formula; symmetry; theory; result
strontium zirconium nickel arsenide (SrZrNi₂As₂); P6₃/mmc; r2SCAN; "average Bader volume per Sr atom 18.9 Å³; average Bader volume per Zr atom 13.8 Å³; average Bader volume per Ni atom 15.9 Å³; average Bader volume per As atom 23.4 Å³"
La2Pd6SbP; Pmmn; r2SCAN; "average Bader volume per La atom 22.4 Å³; average Bader volume per Pd atom 20.3 Å³; average Bader volume per Sb atom 24.7 Å³; average Bader volume per P atom 15.4 Å³"